bare Mo(110) versus α-cristobalite SiO2(101) with 4.9 Cl per nm², initial uptake of Mo(CO)6 with no inhibitor, precursor at 10 Pa; transition-state theory on rev-vdW-DF2//r2SCAN+rVV10 (no better than guessing on published processes) (remark: this method missed its lab check on sticking probabilities; first steps on ideal surfaces, not a film's selectivity; this approach missed its lab check on selectivity; uptake on Mo(110) may be too high); log10 of the uptake rate on Mo(110) over that on chlorinated cristobalite (150 °C) 17.6; log10 of the uptake rate on Mo(110) over that on chlorinated cristobalite (250 °C) 14.8; log10 of the uptake rate on Mo(110) over that on chlorinated cristobalite (350 °C) 12.8
amorphous mixed oxide of indium, gallium and zinc in the atomic proportions 2:1:1, O atom (neighbours Ga at 1.82 Å (which has 4 O), Zn at 1.88 Å (4 O), Zn at 2.01 Å (4 O), Ga at 2.22 Å (5 O); 3.53 Å from the defect) at an O vacancy (charge +2; the missing O was bonded to 2 In and 2 Zn; nearest metals Zn at 1.8 Å, Zn at 2.1 Å, In at 2.3 Å, In at 2.7 Å and Ga at 3.3 Å); r2SCAN ΔSCF (remark: not checked against measurements; a learned potential made the glass; includes a lasting rearrangement of the glass; without the cell's charged background, about 0.2 eV higher per unit of positive charge); core-level O 1s binding-energy shift (relative to its element's mean in the defect-free film) 0.37 eV
m-HfO2, W at an interstitial site, charge +1, spin 1/2, about C1 symmetry, nucleus: O with 3 Hf at 2.03 to 2.12 Å, 2.93 Å from the atom with the most spin; HSE06; net p spin on the atom (in its PAW sphere) 0.018 electrons
gas-phase dissociative ionization e⁻ + InMe2(OH) → InMe(OH) + CH3⁺ + 2 e⁻; ωB97M-V//ωB97X-D3(BJ) (remark: not checked against measurements); thermochemical threshold energy at 0 K 12.40 eV
step Ti(N(CH3)2)* → Ti* + N(CH3)2* on the Si/Ti-terminated Ti5Si3(0001) surface; optB88-vdW//rev-vdW-DF2 (remark: this method puts whole depositions too far uphill; the program warned about an electronic state); reaction energy (each species adsorbed separately) -0.02 eV
a-InGaZnO4 (low density, 5.24 g/cc), In atom (with a share of the trapped electrons; neighbours O at 2.12, 2.12, 2.16 and 2.50 Å; nearest metal Zn at 2.69 Å; 1.7 Å from the defect) at an O vacancy holding one H (charge -1; as H on metal; the missing O was bonded to 2 In and 2 Zn; nearest metals In at 1.7 Å, Zn at 1.8 Å, In at 2.1 Å, Zn at 2.3 Å and Ga at 3.4 Å); r2SCAN (remark: not checked against measurements; a learned potential made the glass; it may ionize in a larger cell; metals trap two of the electrons, and in HSE06 such forms are almost never as stable as charge +1; without the cell's charged background, about 0.2 eV higher per unit of positive charge; with the core hole its sign may differ); initial-state In 1s binding-energy shift (relative to its element's mean in the defect-free film) -0.23 eV; initial-state In 1s binding-energy shift (relative to the same atom without the defect) 0.13 eV
surface step SiIOC(CH3)(CHC(CH3)(O))* → SiOC(CH3)(CHC(CH3)(O))* + I* on the Si-terminated NiSi2(111) surface; optB88-vdW//rev-vdW-DF2 (remark: the same calculation in rev-vdW-DF2 missed its lab check; close to its periodic image, so may depend on the cell's size); activation barrier from the adsorbed reactant 0.25 eV
InP (F-43m) with Si on 3.7% of the P sites (7.3×10²⁰ cm⁻³), periodic array of neutral dopants, at the undoped r2SCAN+rVV10 lattice, no spin-orbit coupling; TASK on r2SCAN geometries (remark: not checked against measurements); band velocity relative to the undoped band's (corrected for the array's band folding, at the Fermi surface) 0.98; spectral weight kept by the unfolded band (at the Fermi surface) 74 %; share of the band on Si (at the Fermi surface) 9.6 %; share of the band on the replaced atom before doping (at the Fermi surface) 2.8 %
F-exchanged Si(110):H (one H per top Si atom) with 7.2 H per nm² converted to F, 1.25 nm² cell; r2SCAN+rVV10; mean Bader charge before the modification (surface Si bonded to 1 F of the added atoms) 0.67 e; mean Bader charge after the modification (surface Si bonded to 1 F of the added atoms) 0.85 e; mean length of the intact back bonds to Si before the modification (surface Si bonded to 1 F of the added atoms) 2.346 Å; mean length of the intact back bonds to Si after the modification (surface Si bonded to 1 F of the added atoms) 2.350 Å
the reaction CHNH2* → NH2* + CH* on Ru(10-11); harmonic transition-state theory on optB88-vdW//rev-vdW-DF2 (remark: the same calculation in rev-vdW-DF2 missed its lab check on barriers); log10 of the forward rate constant in s⁻¹ (200 °C) 4.5; log10 of the forward rate constant in s⁻¹ (300 °C) 6.0; log10 of the forward rate constant in s⁻¹ (400 °C) 7.1; log10 of the backward rate constant in s⁻¹ (300 °C, per site at unit coverages) -5.7
MoCl* → Mo* + Cl* on Mo(111); harmonic transition-state theory on optB88-vdW//rev-vdW-DF2 (remark: the same calculation in rev-vdW-DF2 missed its lab check on barriers); log10 of the forward rate constant in s⁻¹ (200 °C) 8.5; log10 of the forward rate constant in s⁻¹ (300 °C) 9.2; log10 of the forward rate constant in s⁻¹ (400 °C) 9.7; log10 of the backward rate constant in s⁻¹ (300 °C, per site at unit coverages) 10.0
Cl(ads) on bare Pd(111), atomic adsorption, coverage 0.95 per nm²; r2SCAN+rVV10; net Bader charge on the adsorbate -0.40 e; work function change on adsorption 0.06 eV; magnitude of the adsorbate's Hirshfeld spin moment 0.00 μB
amorphous ternary oxide containing indium and gallium in a mole ratio of 3 to 1, In atom (bonded to 6 O; 3.95 Å from the defect) at an O vacancy (charge +2; the missing O was bonded to 2 In and 1 Ga; nearest metals In at 2.1 Å, Ga at 2.4 Å, In at 2.8 Å, In at 3.1 Å and In at 3.5 Å); HSE06 on r2SCAN geometries (remark: such values missed their lab check, which had only other elements; a learned potential made the glass; includes a lasting rearrangement of the glass; the sign means little, as η is near 1); quadrupole coupling C_Q of ¹¹⁵In -166 MHz
Sn substitutional at the O site of freestanding single-layer SnO; r2SCAN+rVV10 with spin–orbit coupling (remark: the same atoms are lower as another defect; an unsure charge correction; such values missed their lab check); transition level above valence band (+2/+1) -0.05 eV; transition level below conduction band (+2/+1) 3.46 eV; transition level relative to the vacuum level (+2/+1) -5.91 eV
Ni2Ta9S6 [No. 189], r2SCAN structure; LAK + Boltzmann transport with a constant mean free path (remark: the same calculation in r2SCAN missed its lab check; so anisotropic that a polycrystal's value can lie far from the mean); ordinary weak-field Hall coefficient at 295 K (negative if electron-like) (field along a) -9.17 ×10⁻¹⁰ m³/C; ordinary weak-field Hall coefficient at 295 K (negative if electron-like) (field along c) -9.42 ×10⁻¹⁰ m³/C; ordinary weak-field Hall coefficient at 295 K (negative if electron-like) (averaged over directions) -9.26 ×10⁻¹⁰ m³/C
Ni(CH3N(CH3)CH2CHN(CH3)CH3)(ads) on NiAl(110) (Al/Ni-terminated); r2SCAN+rVV10//rev-vdW-DF2 (remark: the same calculation in rev-vdW-DF2 missed its lab check); formation energy (against Ni(s), CH4(g), NH3(g) and H2(g)) 6.11 eV
amorphous In-Zn oxide (In:Zn = 1:3), O atom (bonded to 4 Zn; 2.92 Å from the defect) at interstitial H (charge -1; as H on metal; nearest metals Zn at 1.7 Å, Zn at 1.7 Å, Zn at 2.5 Å, Zn at 2.7 Å and Zn at 2.8 Å); r2SCAN (remark: such values missed their lab check; a learned potential made the glass; usually not the lowest form at this charge); quadrupole coupling C_Q of ¹⁷O 3.20 MHz; field-gradient asymmetry η 0.52
P-doped silica glass (PSG, atomic P/Si = 1/8, Si32P4O74 supercell), reaction P=O + NH3 → P(NH2)-OH of one molecule with one P=O bond, at one 1.46 Å bond picked as typical, with the attacked P bonded to O at 1.46, O at 1.55, O at 1.57 and O at 1.58 Å, and the double bond's O to 1 P, before the molecule comes; r2SCAN+rVV10 (remark: the glass is a bond-switching model); Bader charge of the attacked P 3.76 e; Bader charge of the double bond's O -1.48 e
gaseous BEtCl, name: chloro(ethyl)boron; ωB97X-D3(BJ); zero-point energy 1.877 eV
substrate-free (-201) film of beta-Ga2O3 (C2/m) made up of 2 cationic layers, indexed on a 12.2 × 3.0 × 5.8 Å cell, bare; r2SCAN+rVV10 (remark: not checked against measurements; the film left that phase as it relaxed, and what it became depends on the search); mean bond length of O bound to 2 cations (at the face with the higher vacuum level) 1.76 Å; mean Bader charge of O bound to 2 cations (at the face with the higher vacuum level) -1.23 e; mean bond length of O bound to 3 cations (at the face with the higher vacuum level) 1.88 Å; mean Bader charge of O bound to 3 cations (at the face with the higher vacuum level) -1.29 e; mean bond length of O bound to 4 cations (at the face with the higher vacuum level) 2.01 Å; mean Bader charge of O bound to 4 cations (at the face with the higher vacuum level) -1.32 e
amorphous In-Ga-Zn oxide (In:Ga:Zn = 1:3:2), O atom (bonded to 1 In and 2 Ga; to 3 Ga without the defect; 2.89 Å from the defect) at an O vacancy holding one H (charge -1; as H on metal; the missing O was bonded to 1 In and 2 Ga; nearest metals Ga at 1.8 Å, Ga at 2.0 Å, Ga at 2.8 Å, In at 3.0 Å and Zn at 3.3 Å); LAK on r2SCAN geometries (remark: such values missed their lab check; a learned potential made the glass; metals trap two of the electrons, and in HSE06 such forms are almost never as stable as charge +1; includes a lasting rearrangement of the glass); quadrupole coupling C_Q of ¹⁷O 4.19 MHz
gaseous LaBr, name: lanthanum monobromide; ωB97M-V//ωB97X-D3(BJ) (remark: a ground state's spin is unsure; spin-contaminated; not a one-electron transition, so may not be a spectrum's first strong band); La 6s share of the orbital emptied by vertical ionization 71 %; La 5d share of the orbital emptied by vertical ionization 24 %; share of the orbital emptied by vertical ionization that lies outside the free atoms' occupied shells 5 %; root-mean-square radius of the orbital emptied by vertical ionization 2.3 Å
gas-phase ion-pair formation e⁻ + InMe(NiPr2) → In(NiPr2)⁺ + CH3⁻ + e⁻; r2SCAN-D4//ωB97X-D3(BJ) (remark: not checked against measurements); thermochemical threshold energy at 0 K 7.34 eV
BBrI⁺ + Br + 2e⁻ channel in electron ionization of gaseous BBr2I; CCSD(T)//ωB97X-D3(BJ) (remark: not checked against measurements); thermochemical threshold energy at 0 K 11.08 eV